Simulation summary

| crystal | space group | case | functional | remark | quadrupole coupling eQVzz/h of ⁷⁵As [MHz] | net spin on the atom (in its Voronoi cell) [electrons] |
|---|---|---|---|---|---|---|
| zincblende GaAs | F-43m | defect pair of gallium-site magnesium and the hydrogen interstitial (Mg_Ga–H_i), charge -1, spin 1/2, about Cs symmetry, nucleus: As with 3 Ga at 2.41 to 2.42 Å, 1 H at 2.55 Å and 1 Mg at 2.55 Å, 2.55 Å from the atom with the most spin | r2SCAN on HSE06 geometries | this charge is never the stable one; not fully relaxed | -99.7 | 0.016 |